Formula; System; Functional; Remark; Result
amorphous TiO2 with 4.1 OH per nm²; "reaction Ru(tmm)(CO)3 → Ru(tmm)(CO)2* + CO (Ru(tmm)(CO)3 = tricarbonyl(trimethylenemethane)ruthenium) at a full inhibitor layer of acetic acid (bound by AcOH + OH* → C2H3O2* + H2O; 4.1 per nm²), less one molecule per cell,, 1.46 nm² cell, gas at 10 Pa"; transition-state theory on HSE06-D3(BJ)//r2SCAN+rVV10; "not checked against measurements; from a constrained structure, not a true saddle; one patch of a glass that a learned potential made; with estimated vibrations"; "log10 of the site-normalized net reaction rate in s⁻¹ at 150 °C, with competing channels neglected -12.3; log10 of the site-normalized net reaction rate in s⁻¹ at 250 °C, with competing channels neglected -10.1; log10 of the site-normalized net reaction rate in s⁻¹ at 350 °C, with competing channels neglected -8.6"
bare (110) face of tungsten; "reaction HfCp2Cl2 → Hf(C5H5)2Cl* + Cl* (HfCp2Cl2 = dichlorobis(cyclopentadienyl)hafnium) at a full inhibitor layer of bis(dimethylamino)dimethylsilane (bound by SiMe2(NMe2)2 → SiC4H12N* + C2H6N*; 1.3 per nm²), 1.48 nm² slab cell, gas phase at 10 Pa"; transition-state theory on rev-vdW-DF2//r2SCAN+rVV10; "not checked against measurements; a product has no bond to the surface, and might desorb; its electronic state is in doubt; the inhibitors move aside, over an unknown barrier; the product can fall back, so it assumes a further step that takes 1 s; with estimated vibrations"; "log10 of the site-normalized net reaction rate in s⁻¹ at 150 °C, with competing channels neglected -22.1; log10 of the site-normalized net reaction rate in s⁻¹ at 250 °C, with competing channels neglected -20.7; log10 of the site-normalized net reaction rate in s⁻¹ at 350 °C, with competing channels neglected -19.8"
amorphous Si3N4 surface with 4.3 NH2 nm⁻² and 4.3 NH nm⁻²; reaction N-H* + HfCp2Me2 → N-Hf(C5H5)2Me* + CH4 (HfCp2Me2 = bis(cyclopentadienyl)dimethylhafnium), 1.16 nm² slab cell, gas phase at 10 Pa; transition-state theory on HSE06-D3(BJ)//r2SCAN+rVV10; "r2SCAN+rVV10 missed its lab check on sticking probabilities; its edge-sharing tetrahedra may be unusually reactive; one patch of a glass that a learned potential made; the slab has a lower form"; "log10 of the site-normalized net reaction rate in s⁻¹ at 150 °C, with competing channels neglected -2.5; log10 of the site-normalized net reaction rate in s⁻¹ at 250 °C, with competing channels neglected -2.6; log10 of the site-normalized net reaction rate in s⁻¹ at 350 °C, with competing channels neglected -2.7; log10 of the site-normalized net reaction rate in s⁻¹ at 450 °C, with competing channels neglected -2.7"
amorphous SiO2 with 4.1 OH/nm²; "reaction [CHO2]* + Mo(CO)6 → [CHO2]Mo(CO)5* + CO at a full inhibitor layer of HCOOH (bound by HCOOH + OH* → CHO2* + H2O; 4.1 per nm²), less one molecule per cell,, 1.45 nm² slab cell, gas phase at 10 Pa"; transition-state theory on rev-vdW-DF2//r2SCAN+rVV10; "not checked against measurements; from a constrained structure, not a true saddle; one patch of a glass that a learned potential made; the slab has a lower form; with estimated vibrations"; "log10 of the site-normalized net reaction rate in s⁻¹ at 150 °C, with competing channels neglected -10.4; log10 of the site-normalized net reaction rate in s⁻¹ at 250 °C, with competing channels neglected -8.4; log10 of the site-normalized net reaction rate in s⁻¹ at 350 °C, with competing channels neglected -6.9"
amorphous Al2O3 with 7.2 OH/nm²; "reaction [C4H10O3P]* + Mo(cht)(CO)3 → [C4H10O3P]Mo(cht)(CO)2* + CO (Mo(cht)(CO)3 = tricarbonyl(cycloheptatriene)molybdenum) at a full inhibitor layer of butylphosphonic acid (bound by BuPO3H2 + OH* → PC4H10O3* + H2O; 5.4 per nm²), less one molecule per cell,, 1.11 nm² slab cell, gas phase at 10 Pa"; transition-state theory on optB88-vdW//r2SCAN+rVV10; "not checked against measurements; an unconfirmed saddle; one patch of a glass that a learned potential made; the reference layer relaxed to a lower form; the separated products may be too high; the slab has a lower form; with estimated vibrations"; "log10 of the site-normalized net reaction rate in s⁻¹ at 150 °C, with competing channels neglected -18.7; log10 of the site-normalized net reaction rate in s⁻¹ at 250 °C, with competing channels neglected -15.2; log10 of the site-normalized net reaction rate in s⁻¹ at 350 °C, with competing channels neglected -12.9"
bare (100) face of TiN; "reaction [C5H4N]* + Hf(NMe2)4 → NMe2* + [C5H4N]Hf(NMe2)3* (Hf(NMe2)4 = tetrakis(dimethylamido)hafnium) at a full inhibitor layer of pyridine (bound by pyridine → C5H4N* + ½ H2; 4.5 per nm²), 1.78 nm² slab cell, gas phase at 10 Pa"; transition-state theory on optB88-vdW//r2SCAN+rVV10; "not checked against measurements; from a constrained structure, not a true saddle; the final products' energy is unknown; with estimated vibrations"; "log10 of the site-normalized net reaction rate in s⁻¹ at 150 °C, with competing channels neglected -67.9; log10 of the site-normalized net reaction rate in s⁻¹ at 250 °C, with competing channels neglected -56.4; log10 of the site-normalized net reaction rate in s⁻¹ at 350 °C, with competing channels neglected -48.5"
bare Cu(111); "reaction Hf(NMe2)4 → C8H23HfN4* + H* (by C-H scission; Hf(NMe2)4 = tetrakis(dimethylamido)hafnium) at a full inhibitor layer of ethanethiol (bound by EtSH → C2H5S* + ½ H2; 6.1 per nm²), less one molecule per cell,, 1.48 nm² cell, gas at 10 Pa"; transition-state theory on r2SCAN+rVV10; "not checked against measurements; a product has no bond to the surface, and might desorb; an unconfirmed saddle; assumes that the H is carried off; with estimated vibrations"; "log10 of the site-normalized net reaction rate in s⁻¹ at 150 °C, with competing channels neglected -12.7; log10 of the site-normalized net reaction rate in s⁻¹ at 250 °C, with competing channels neglected -11.3; log10 of the site-normalized net reaction rate in s⁻¹ at 350 °C, with competing channels neglected -10.3"
amorphous HfO2 with 6.7 OH/nm²; "reaction O-H* + Ru(tmm)(CO)3 → O-Ru(CO)3(tmm·H)* (Ru(tmm)(CO)3 = tricarbonyl(trimethylenemethane)ruthenium) at a full inhibitor layer of aniline (bound by aniline + OH* → C6H6N* + H2O; 4.2 per nm²), 1.19 nm² slab cell, gas phase at 10 Pa"; transition-state theory on HSE06-D3(BJ)//r2SCAN+rVV10; "not checked against measurements; from a constrained structure, not a true saddle; one patch of a glass that a learned potential made; the final products' energy is unknown; with estimated vibrations"; "log10 of the site-normalized net reaction rate in s⁻¹ at 150 °C, with competing channels neglected -55.4; log10 of the site-normalized net reaction rate in s⁻¹ at 250 °C, with competing channels neglected -45.2; log10 of the site-normalized net reaction rate in s⁻¹ at 350 °C, with competing channels neglected -38.2"
bare (0001) face of ruthenium; reaction SiMe3Cl → SiMe3* + Cl* (SiMe3Cl = chlorotrimethylsilane), 1.01 nm² slab cell, gas phase at 10 Pa; transition-state theory on optB88-vdW//r2SCAN+rVV10; "r2SCAN+rVV10 missed its lab check on sticking probabilities; with estimated vibrations"; "log10 of the site-normalized net reaction rate in s⁻¹ at 150 °C, with competing channels neglected 1.0; log10 of the site-normalized net reaction rate in s⁻¹ at 250 °C, with competing channels neglected 0.8; log10 of the site-normalized net reaction rate in s⁻¹ at 350 °C, with competing channels neglected 0.6; log10 of the site-normalized net reaction rate in s⁻¹ at 450 °C, with competing channels neglected -0.9"
amorphous Ta2O5 with 4.7 OH/nm²; "reaction O-[C3H9Si]* + HfCl4 → O-HfCl3* + [C3H9Si]Cl at a full inhibitor layer of (dimethylamino)trimethylsilane (bound by SiMe3(NMe2) + H* → SiC3H9* + C2H7N; 3.9 per nm²), less one molecule per cell,, 1.27 nm² slab cell, gas phase at 10 Pa"; transition-state theory on rev-vdW-DF2//r2SCAN+rVV10; "not checked against measurements; one patch of a glass that a learned potential made; the slab has a lower form; with estimated vibrations"; "log10 of the site-normalized net reaction rate in s⁻¹ at 150 °C, with competing channels neglected -17.5; log10 of the site-normalized net reaction rate in s⁻¹ at 250 °C, with competing channels neglected -14.2; log10 of the site-normalized net reaction rate in s⁻¹ at 350 °C, with competing channels neglected -12.0"
disordered RuO2/Ru(0001) with 3.8 OH nm⁻², a stand-in for ruthenium's native oxide; "reaction HfCl4 → HfCl3* + Cl* at a full inhibitor layer of bis(dimethylamino)dimethylsilane (bound by SiMe2(NMe2)2 + H* → SiC4H12N* + C2H7N; 1.9 per nm²), less one molecule per cell,, 1.57 nm² slab cell, gas phase at 10 Pa"; transition-state theory on rev-vdW-DF2//r2SCAN+rVV10; "not checked against measurements; its electronic state is in doubt; one patch of a glass that a learned potential made; with estimated vibrations"; "log10 of the site-normalized net reaction rate in s⁻¹ at 150 °C, with competing channels neglected 4.2; log10 of the site-normalized net reaction rate in s⁻¹ at 250 °C, with competing channels neglected 4.1; log10 of the site-normalized net reaction rate in s⁻¹ at 350 °C, with competing channels neglected 4.1"
bare Mo(110); "reaction [C4H9O3P]H* + MoCl5 → [C4H9O3P]MoCl4* + HCl at a full inhibitor layer of butylphosphonic acid (bound by BuPO3H2 → PC4H10O3* + ½ H2; 5.9 per nm²), less one molecule per cell,, 1.54 nm² cell, gas at 10 Pa"; transition-state theory on optB88-vdW//r2SCAN+rVV10; "not checked against measurements; each molecule is taken to wait as the bound ion; from a constrained structure, not a true saddle; the adsorbed precursor is ionized, so this holds only at about one per cell; the reference layer relaxed to a lower form; with estimated vibrations"; "log10 of the site-normalized net reaction rate in s⁻¹ at 250 °C, with competing channels neglected -14.8; log10 of the site-normalized net reaction rate in s⁻¹ at 400 °C, with competing channels neglected -8.9; log10 of the site-normalized net reaction rate in s⁻¹ at 550 °C, with competing channels neglected -5.8"